Computed values

We ran ωB97X-D3(BJ) on the transition state for gas-phase ligand exchange between ZrCl₄ and SiF₄ to give ZrCl₃F and SiClF₃ (singlet-state reaction) and found that its Si-Cl distance (forming bond) is 2.31 Å and its Si-Cl Mayer bond order (forming bond) is 0.66. When the first-order saddle point along the gas-phase silylation pathway from ScCl₃ + Si₂Cl₆ to Sc(SiCl₃)Cl₂ + SiCl₄ (singlet-state reaction) is calculated with ωB97X-D3(BJ), the Si-Cl distance (forming bond) is 2.07 Å and the Si-Cl Mayer bond order (forming bond) is 1.08. We ran ωB97X-D3(BJ) on the first-order saddle point along the gas-phase silylation pathway from NiCl₂ + Si₂Cl₆ to Ni(SiCl₃)Cl + SiCl₄ (along the triplet reaction coordinate) and found that its Si-Cl distance (forming bond) is 2.17 Å and its Si-Cl Mayer bond order (forming bond) is 0.89.